5-atom Mo cluster on clean W2N(001) in the tetragonal β-Mo2N structure type, unreacted with the surface by RPBE (remark: the same calculation in r2SCAN+rVV10 missed its lab check; rests on an intact structure that is metastable against reacting with the surface; the surface is metastable, as it has a lower form) -> energy of the heaped or upright form less the flat-lying form -0.14 eV
2H-aluminium nitride, magnesium-vacancy pair (Mg_Al–V_N), charge 0, atom: Al with 3 N at 1.87 to 1.89 Å, 1.9 Å from the defect by HSE06 ΔSCF on r2SCAN geometries (remark: such values missed their lab check, which had only other elements) -> Al 2p binding energy shift with respect to the pristine bulk 0.27 eV
gaseous TaO(OH)3⁺, doublet, cation of: trihydroxooxotantalum by ωB97X-D3(BJ) -> net atomic charge of tantalum in the Hirshfeld scheme 1.13 e, Hirshfeld (stockholder) charge of the terminal O directly attached to the central Ta -0.11 e, lowest Hirshfeld group charge among the hydroxyl ligands -0.02 e, most positive Hirshfeld (stockholder) charge on a coordinated OH group 0.00 e, Hirshfeld atomic spin population of tantalum 0.03, spin population (Hirshfeld) of the terminal oxygen attached to the central tantalum 0.91
CH3C(CH2)CH3 adsorbed on Al/Ni-terminated NiAl(110) by rev-vdW-DF2 (remark: this method missed its lab check on binding energies) -> free energy of adsorption with harmonic vibrational contributions at 200 °C and 10 Pa 0.65 eV, free energy of adsorption with harmonic vibrational contributions at 300 °C and 10 Pa 0.88 eV, free energy of adsorption with harmonic vibrational contributions at 400 °C and 10 Pa 1.10 eV